Simulation summary

Calculations on ZrHfCl₈ (space group P2, monoclinic) with DFT (PBEsol) (remark: doubtful: it includes the strain energy of another functional's geometry) yield a HfCl₄–ZrCl₄ mixing energy (P2/c endmembers as reference) of -0.085 meV per atom.